Simulation summary

[DFT (r2SCAN)] Co2MoSi3 (No. 160): lattice parameter a = 3.810 Å, unit-cell edge length c = 19.00 Å, D_calc = 6.215 g/cm³, avg. NN distance rNN = 2.322 Å, avg. distance from Co to its 8 NNs = 2.348 Å
[DFT (r2SCAN)] Co3Ir3Mo2 (No. 187), substitutional rhodium impurity at the cobalt site, substitution level 1/9: lattice parameter a = 5.378 Å, unit-cell edge length c = 4.268 Å, average distance from the impurity site to the 12 nearest atoms = 2.685 Å, ΔV_atom/V_atom = 0.908 %
[DFT (r2SCAN)] In3Sc4N7 (No. 44), substitutional carbon impurity at the nitrogen site (site 3 of 7), substitution level 1/14: lattice parameter a = 3.242 Å, lattice parameter b = 4.609 Å, unit-cell edge length c = 22.54 Å, average distance from the impurity site to the 6 nearest atoms = 2.293 Å, ΔV_atom/V_atom = 0.838 %
[DFT (r2SCAN)] GaIn4ScN6 (No. 143), substitutional aluminum impurity at the indium site (site 1 of 2), substitution level 1/12: lattice parameter a = 5.988 Å, unit-cell edge length c = 5.518 Å, average distance from the impurity site to the 4 nearest atoms = 1.920 Å, ΔV_atom/V_atom = -2.243 %
[DFT (r2SCAN)] HfMg2O4 (No. 227), substitutional nitrogen impurity at the oxygen site, 12.5% N doping: lattice parameter a = 8.634 Å, average distance from the impurity site to the 4 nearest atoms = 2.133 Å, ΔV_atom/V_atom = 1.781 %
[r2SCAN+D3(BJ)] Mo4Se5Te3 (No. 1), substitutional phosphorus impurity at the tellurium site (site 1 of 3), substitution level 1/6: lattice parameter a = 3.376 Å, lattice parameter b = 5.852 Å, unit-cell edge length c = 13.59 Å, average distance from the impurity site to the 3 nearest atoms = 2.407 Å, ΔV_atom/V_atom = -2.655 %
[DFT (r2SCAN)] Ni3Pt2B2 (No. 12): lattice parameter a = 8.019 Å, lattice parameter b = 3.016 Å, unit-cell edge length c = 6.552 Å, D_calc = 13.33 g/cm³, avg. NN distance rNN = 2.092 Å, β (conventional cell) = 112.5 degrees
[DFT (r2SCAN)] Ga2S2Te (No. 109), substitutional beryllium impurity at the gallium site, substitution level 1/16: lattice parameter a = 7.106 Å, unit-cell edge length c = 10.21 Å, average distance from the impurity site to the 4 nearest atoms = 2.228 Å, ΔV_atom/V_atom = -1.164 %